Simulation summary

Formula  System  Functional  Remark  Result
near-interface trivalent silicon (two Si back bonds, one O back bond), HfO₂/SiO₂ bilayer on Si(001)  0.5 Å into the Si from interface 4, the lower (001) face of Si against SiO2, total charge 0, reaction: Si-H + NH3 → Si-NH2 + H2  RPBE  one path at one site in one model; the products have a lower arrangement; not checked against measurements  reverse barrier 0.92 eV; reaction energy, ΔE 1.58 eV
electron-impact fragmentation of WBr₄ gas into the cation WBr₃⁺ and the atomic anion Br⁻  -  B2GP-PLYP-D3(BJ)//ωB97X-D3(BJ)  not checked against measurements; a ground state's spin is unsure  minimum energy thermochemically required for the reaction at 0 K 8.05 eV
amorphous In-Ga-Zn oxide (In:Ga:Zn = 10:1:1)  In atom (bonded to 6 O; 2.96 Å from the defect) at interstitial H (charge +1; as a hydroxyl; nearest metals In at 2.6 Å, In at 2.6 Å, In at 3.0 Å, In at 3.1 Å and In at 3.2 Å)  LAK on r²SCAN geometries  such values missed their lab check, which had only other elements; a learned potential made the glass; includes a lasting rearrangement of the glass  QCC C_Q for In-115 220 MHz
the gas-phase dissociative ionization e⁻ + pyrazine → C4H3N2⁺ (SMILES [c]1cnccn1) + H + 2 e⁻  -  PBE0-D3(BJ)//ωB97X-D3(BJ)  -  minimum energy thermochemically required for the reaction at 0 K 12.50 eV
SiMe2(OMe)2 adsorbed on hydroxylated α-Al2O3(0001), with 15.3 bridging OH per nm²  coverage 0.73 per nm², intact  rev-vdW-DF2//r²SCAN+rVV10  not checked against measurements  electronic adsorption energy ΔE_ads, exothermic negative -0.73 eV
gas-phase dissociative ionization e⁻ + n-C4H10 → nBu + H⁺ + 2 e⁻  parent molecule: butane  PBE0-D3(BJ)//ωB97X-D3(BJ)  -  minimum energy thermochemically required for the reaction at 0 K 17.77 eV
the gas-phase reaction Fe(CO)4(PF3) → Fe(CO)4 + PF3  -  a collision-limit estimate on ωB97M(2)//PBE0-D3(BJ)  not checked against measurements; far from the other functionals; a ground state's spin is unsure  upper-limit estimate of log10(k_∞ / s⁻¹) at T = 200 °C -8.3; upper-limit estimate of log10(k_∞ / s⁻¹) at T = 300 °C -3.4; upper-limit estimate of log10(k_∞ / s⁻¹) at T = 400 °C 0.0
a-InGaZnO₄ obtained at a quenching rate of 270 K ps⁻¹  Ga atom (bonded to 4 O; to 5 O without the defect; 3.27 Å from the defect) at an O vacancy holding one H (charge -1; as H on metal; the missing O was bonded to 2 In and 2 Zn; nearest metals Zn at 1.8 Å, In at 2.1 Å, Zn at 2.1 Å, In at 2.4 Å and Ga at 3.3 Å)  LAK on r²SCAN geometries  such values missed their lab check; a learned potential made the glass; it may ionize in a larger cell; metals trap two of the electrons, and in HSE06 such forms are almost never as stable as charge +1  NQCC C_Q for Ga-71 22.5 MHz
sellaite (MgF₂)  silicon in an interstitial position, best-case growth conditions for incorporation, μ_Si = 0 eV with the elemental standard state as zero  r²SCAN with HSE06 band edges  a lower state may be missing; an unsure finite-size correction; not checked against measurements  defect formation energy at the valence band maximum (q = +4) -14.20 eV; defect formation energy at the valence band maximum (q = -3) 34.03 eV; defect formation energy at the valence band maximum (q = -4) 43.72 eV
methylated amorphous SiO2 (a model of SiOCH), with 2.8 Si-CH3 and 1.4 OH per nm²  bis(diethylamino)silane adsorbed on a full inhibitor layer of (dimethylamino)trimethylsilane (bound by SiMe3(NMe2) + H* → SiC3H9* + C2H7N; 0.7 per nm²), 1.45 nm² cell  transition-state theory on r²SCAN+rVV10  not checked against measurements; one patch of a glass that a learned potential made; the slab may have a lower form; with estimated vibrations  Arrhenius activation energy for molecular desorption (250 °C) 0.65 eV; log10 of the pre-exponential factor for molecular desorption in s⁻¹ at 250 °C 18.9; log10 of the molecular desorption rate constant in s⁻¹ at 150 °C 11.1; log10 of the molecular desorption rate constant in s⁻¹ at 250 °C 12.6
substitutional Ge at a lattice site 2.3 Å below the stepped Ru(101̄5) surface  -  rev-vdW-DF2  this method missed its lab check on pure metals  ΔE_sub (Ge from Ge(s), Ru to Ru(s)) -0.08 eV; seg. energy (ref. like site at depth 3.9 Å, negative favors this site) -0.32 eV
protonolysis reaction MoF₆(g) + HI(g) → MoF₅I(g) + HF(g)  -  PW6B95-D3(BJ)//ωB97X-D3(BJ)  the same calculation in ωB97M-V missed its lab check on activation energies  H(TS) − H(separated reactants) at 298 K on the singlet (S = 0) surface 94.0 kJ/mol
gas-phase reaction Ir(EtCp)(C2H4)2 → Ir(EtCp)(C2H4) + C2H4  -  a collision-limit estimate on ωB97M(2)//PBE0-D3(BJ)  not checked against measurements  upper-limit estimate of log10(k_∞ / s⁻¹) at T = 200 °C -4.5; upper-limit estimate of log10(k_∞ / s⁻¹) at T = 300 °C -0.5; upper-limit estimate of log10(k_∞ / s⁻¹) at T = 400 °C 2.4
gaseous Zn(SH)2⁺  doublet, cation of: bis(sulfanyl)zinc  ωB97X-D3(BJ)  -  ZPE 0.480 eV; lowest vibrational frequency in the harmonic approximation 75 1/cm; maximum harmonic vibrational wavenumber 2723 1/cm
Ge at the Σ3 (111)[11̄0] symmetric tilt grain boundary of bcc Mo  Γ = 1/0.69 atoms/nm²  r2SCAN meta-GGA  only its sign was checked against measurements  ΔW_sep per solute atom (Rice-Wang), solute at the most stable site of either fracture surface, negative for embrittlement -0.95 eV; areal change in separation energy caused by the solute, for the most favorable site on either fracture surface -0.22 J/m²
Cu  diffusion of copper-site silicon via copper vacancies, path: the lowest for long-range travel  r2SCAN meta-GGA  a rival form or path lies close; the same calculation in PBEsol missed its lab check  activation volume for migration (positive when the barrier increases with pressure) 2.0 Å3; biaxial strain sensitivity of the activation energy for migration, (111) plane, tension positive, signed minimum over orientations -40 meV/%; biaxial strain sensitivity of the activation energy for migration, (111) plane, tension positive, signed maximum over orientations -14 meV/%; minimum strain derivative of the migration barrier over orientations, uniaxial stress along [100] (tensile strain positive) -54 meV/%; max. dE_m/dε over orientations (uniaxial stress ∥ [100], tensile ε > 0) 22 meV/%
Tm-substituted m-phase HfO₂ (P21/c) with a Tm cation fraction of 12.5% and a compensating O-vacancy fraction of 3.12%  zero external stress, random alloy modelled by one Hf₂₈Tm₄O₆₂ SQS  r2SCAN meta-GGA  not checked against measurements  average ion-clamped dielectric constant ε_∞ 4.43
polar orthorhombic (Pca21) ZrO₂ with Gd on 6.25% of the cation sites and compensating vacancies on 1.56% of the O sites  coherently strained (001) film, +3% biaxial, disorder represented by one Zr₃₀Gd₂O₆₃ quasirandom cell, single ferroelectric domain, 1-axis long, 3-axis parallel to the fluorite-referenced polarization  DFT-LDA  not checked against measurements  effective piezoelectric coefficient d33,f of a clamped film along the film normal -7.02 pm/V
transition structure for the gas-phase insertion reaction between Si(CH₃)₄ and SiH₂ to give CH₃SiH₂Si(CH₃)₂CH₃  on the singlet potential energy surface  ωB97X-D3(BJ)  -  d(Si–C) of the breaking bond 2.15 Å; MBO of the breaking Si–C bond 0.58; silicon–silicon separation in the developing bond 2.43 Å; forming Si···Si Mayer bond order 0.67; r(Si–C) for the bond being formed 2.20 Å; Mayer bond index for the forming Si-C bond 0.59
the aqueous cleavage of the Si-O bond of Si(OH)3-OSiH3 (a cluster model of SiO2) by H2F3⁻  3 further explicit waters, etchant at 1 mol/L, associative path  PBE0-D3(BJ)/SMD//B3LYP-D4  this method missed its lab check; the change with temperature is unreliable  log10 of the reaction rate per bond in 1/s from the Eyring equation at 80 °C with 1 M etchant 3.3
La-substituted m-phase ZrO₂ (P21/c) with a La cation fraction of 6.25% and a compensating O-vacancy fraction of 1.56%  zero external stress, random alloy modelled by one Zr₃₀La₂O₆₃ SQS  GGA-PBEsol  not checked against measurements  ΔE relative to the polar Pca2_1 phase -26.5 meV per formula unit
gas-phase dissociative electron attachment e⁻ + AlCl(NMe3) → AlCl⁻ + NMe3  -  r²SCAN-D4//ωB97X-D3(BJ)  not checked against measurements  minimum energy thermochemically required for the reaction at 0 K 0.34 eV
gas-phase dissociative electron attachment e⁻ + Sn(vinyl)3 → Sn(vinyl)2 + C2H3⁻  -  PBE0-D3(BJ)//ωB97X-D3(BJ)  not checked against measurements  minimum energy thermochemically required for the reaction at 0 K 1.33 eV
the L12 Al3Sc(111) / 7 atomic planes of Ti-terminated rock-salt TiN(111) / L12 Al3Sc(111) junction  listed from the bottom up, matched at 1:4:1 surface cells, strained by up to 2.3%, close-packed rows parallel, the two leads aligned  r²SCAN + Landauer transport  this method missed its lab check on sharp joins of pure metals; an idealized interface  area-normalized resistance 10.1 fΩ m²; ⟨R⟩, average electron reflection probability 84.5 %; ballistic Landauer conductance per unit area 0.08347 ×10¹⁵ S/m²
the aqueous cleavage of the Si-O bond of Si(CH3)2(OH)-OSiH3 (a cluster model of a low-k organosilicate) by HF  3 further explicit waters, etchant at 1 mol/L, associative path  ωB97M-V/SMD//B3LYP-D4  this method missed its lab check  electronic energy of the post-reaction complex with respect to the separated reactants -43.6 kJ/mol
the gas-phase reaction GeMe3(hmds) → GeMe3 + hmds  hmds: bis(trimethylsilyl)amido  a collision-limit estimate on ωB97M(2)//PBE0-D3(BJ)  not checked against measurements  upper-limit estimate of log10(k_∞ / s⁻¹) at T = 200 °C -21.5; upper-limit estimate of log10(k_∞ / s⁻¹) at T = 300 °C -14.1; upper-limit estimate of log10(k_∞ / s⁻¹) at T = 400 °C -8.8
gas-phase reaction SiH3(OMe) → SiH4 + HCHO  -  CCSD(T)//PBE0-D3(BJ)  not checked against measurements  enthalpy change of the reaction at 298 K 167.0 kJ/mol
reaction AlH3(N(CH3)3)* → AlH3* + N(CH3)3* on Ir(111) precovered with 11.6 F per nm²  surface cell area 1.03 nm²  RPBE//rev-vdW-DF2  only an estimate, as no saddle converged  TS energy vs. gas-phase reactant -2.93 eV
gaseous WOCl3⁺  singlet, cation of: trichlorooxotungsten  ωB97X-D3(BJ)  -  W–O interatomic distance 1.654 Å; r(W-Cl) (center to ligand) 2.179 Å; smallest ∠(Cl–W–Cl) 111 deg; ∠(Cl–W–Cl)_max 112 deg; Cl-W-O bond angle 107 deg
tetragonal GeO₂  substitutional yttrium impurity at the germanium site, most favourable atomic arrangement for each defect charge  HSE06 hybrid DFT  not checked against measurements  relaxation volume in charge state 0 16.7 Å3
polar orthorhombic (Pca21) Hf₀.₅Zr₀.₅O₂ with Fe on 18.8% of the cation sites and compensating vacancies on 4.69% of the O sites  zero external stress, random alloy modelled by one Hf₁₃Zr₁₃Fe₆O₆₁ SQS  GGA-PBEsol  not checked against measurements; the gap is narrow, which makes responses unsure; an electronic state is unsure  average ion-clamped dielectric constant ε_∞ 5.84
the gas-phase dissociative electron attachment e⁻ + SiF → Si + F⁻  -  ωB97M-V//ωB97X-D3(BJ)  not checked against measurements  minimum energy thermochemically required for the reaction at 0 K 2.80 eV